formula	symmetry	case	functional	remark	directionally averaged hole effective mass (harmonic mean) [m_e]
CdSnO3	R32	-	PBEsol	doubtful	1.624
Cs₂HgS₂	No. 55	-	r2SCAN	-	2.983
YScAl₂O₆	No. 121	-	PBE	-	1.064
Cs₂NaAlCl₆	No. 225	-	PBEsol	doubtful	1.613
MoSeTe	No. 187	-	PBE	doubtful	0.981
InGa₃Se₄	No. 8	uniaxial ε_[100] = +2.25%, ε⊥ = 0	PBE+D3	-	0.227
K₂Sb₂ZrS₆	No. 147	-	PBEsol	doubtful	0.467
rock-salt NaBr	No. 225	at 3 gigapascals	rSCAN	-	0.907
Rb2KInF6	Fm-3m	+3.6% biaxial strain in the (001) plane, other dimensions held	PBE	doubtful	2.589
Cd3SeTe2	P3m1	-	PBE	doubtful: the gap is so narrow that the bands may be inverted	0.105
GeSi5	P2/m	-	PBEsol	-	0.201
LaNbO₄	No. 65	keeping the YNbO₄ lattice	mBJ	-	1.354
ScB₅N₆	No. 189	-	LDA	-	1.999
Hf₂SnS₆	No. 164	-	PBE+D3(BJ)	-	0.729
BaPbZr₂O₆	No. 25	biaxial ε∥ = -3%, (001) plane	rSCAN	doubtful	0.904
Cu₂ZnHfSe₄	No. 82	uniaxial strain ε = -1% along [001]	PBEsol	doubtful	0.640